Computed values

At the SCAN level, Ca2SeO [#123] (remark: doubtful: the cell and its end members may not have kept one structure) shows a mixing enthalpy with respect to Fm-3m CaSe and Fm-3m CaO of 442.4 meV atom⁻¹.

According to rev-vdW-DF2, a sheet of SrPbPI [R3m] (1 layer) (remark: doubtful) has a CBM depth below vacuum of 5.20 eV.

At the PBEsol level, CoB [#62] shows an E_form of -0.47 eV per atom.

According to PBEsol, a neutral vacancy on the cesium sublattice in CsKHCl [#99] (relative to the pure elements, supercell of 32 atoms) has a defect formation energy of 2.85 eV.

According to PET-OMat-S (machine-learned potential), Co4Cu [Immm] has a bulk elastic modulus of 178 GPa.

According to PBEsol, a NbAs(110) slab [#109] (thickness t = 3.6 Å) has a specific surface energy of 2.00 J m-2.

According to SevenNet-l3i5+D3(BJ) (machine-learned potential), Zn2CdSn3O6 [#8] has a highest Gamma-point phonon wavenumber of the calculated cell of 525.6 1/cm and a mixing enthalpy with respect to Cm CdSnO2 and Cm ZnSnO2 of 3.507 meV atom⁻¹.

According to PBEsol, a neutral Cu vacancy in Cu2InAlO4 [R-3m] (32-atom cell, from the pure elements) has a defect formation energy of 1.22 eV.